The etch step (*Ge)2(*GeF)GeF + HF(g) → (*Ge)(*GeF)GeF2 + *GeH (HF breaking the Ge-Ge back bond) on (100) germanium with a 2×1 dimer reconstruction and every dimer atom singly F-terminated (simulation cell of 1.28 nm²) was studied in transition-state theory on rev-vdW-DF2//r2SCAN+rVV10 (remark: r2SCAN+rVV10 missed its lab check on barriers), where its log10 of the forward rate per vacant site (s⁻¹) from the gas at a reactant partial pressure of 1 Torr and 25 °C equals -14.5, its log10 of the forward rate per vacant site (s⁻¹) from the gas at a reactant partial pressure of 1 Torr and 250 °C equals -7.0, its log10 of the forward rate per vacant site (s⁻¹) from the gas at a reactant partial pressure of 1 Torr and 600 °C equals -2.9, its base-10 logarithm of the first-order rate constant in s⁻¹ for reaction of the adsorbed reactant at 25 °C equals -12.5, its base-10 logarithm of the first-order rate constant in s⁻¹ for reaction of the adsorbed reactant at 250 °C equals -1.8 and its base-10 logarithm of the first-order rate constant in s⁻¹ for reaction of the adsorbed reactant at 600 °C equals 3.9.

The etch step *NbBr4 + *Br → NbBr5(g) (the Nb is an adatom, and takes Br from the terrace) on Nb(110) at a terrace loading of 0.8 Br/nm² (surface area of 1.23 nm² per cell) was studied in RPBE//r2SCAN+rVV10 (remark: not checked against measurements), where its net reaction energy after product desorption equals 5.19 eV.

Within scalar-relativistic MP2, an isolated pair of neutral Ne and Mg atoms (lowest electronic state found, relative to the separate atoms) (remark: not checked against measurements) is found to have an interatomic potential energy U(r) at r = 2.4 Å of 0.362 eV, an interatomic potential energy U(r) at r = 2.6 Å of 0.235 eV, an interatomic potential energy U(r) at r = 2.8 Å of 0.147 eV, an interatomic potential energy U(r) at r = 3 Å of 0.089 eV and an interatomic potential energy U(r) at r = 3.25 Å of 0.045 eV.

Within DFT (PBEsol), a 5-atom Ta cluster on bare θ-TaN(0001), ending in Ta (lowest flat-lying form) is found to have a minimum intra-cluster Ta-Ta bond length of 2.61 Å, a shortest bond length to surface Ta of 2.68 Å, an overall charge state of the cluster from Bader charge analysis of -0.55 e, a net spin magnetization of the cluster by Hirshfeld partitioning of 0.0 Bohr magnetons and an adhesion energy from a single-point free-cluster reference at the supported geometry (positive if bound) of 20.95 eV.

a free-standing HfO$_2$ slab (parent phase: non-polar orthorhombic Pbcn, orientation: (001), cation layers: 6) (indices based on a 4.9 × 5.7 × 5.2 Å unit cell, bare surfaces) was studied in one-shot HSE06 on r2SCAN+rVV10 orbitals and geometries (remark: not checked against measurements), where its E$_{surf}$ (mean of both faces) equals 1.65 J m-2, its total energy relative to the bulk m-phase (P21/c) equals 545.7 meV per cation and its bulk energy of the parent phase with respect to monoclinic P21/c bulk equals 65.4 meV per cation.

Within optB88-vdW//r2SCAN+rVV10, Si2H6 adsorbed on amorphous Si$_2$N$_2$O slab bearing NH$_2$ (1.7 nm⁻²), OH (3.4 nm⁻²) and NH (3.4 nm⁻²) (A = 1.18 nm² per cell) (remark: not checked against measurements; one patch of a glass that a learned potential made; the slab has a lower form) is found to have an adsorption energy of the intact molecule, negative when bound of -0.57 eV.

Within r2SCAN+rVV10, an O atom (in C9H10O3Ru; bonded to C, and to Ru of the surface) of reacted tricarbonyl(2,3-dimethylbutadiene)ruthenium (split into C8H10O2Ru (on Ru) and CO (on Ru)) on uncovered (0001) face of ruthenium (adsorbate coverage of 0.99 per nm²) (remark: other products may be lower) is found to have a d(O–C) of 1.26 Å, a bond length between adsorbate O and surface Ru of 2.17 Å and a vertical offset Δz from the highest non-H atom of the pre-adsorption surface of 2.1 Å.

Within rev-vdW-DF2, the elementary step CH$_3$C(C)OH* + * → CH$_2$C(C)OH* + H* on Rh(211) (remark: not checked against measurements) is found to have an energy change of the surface reaction, each species adsorbed on its own of -0.32 eV.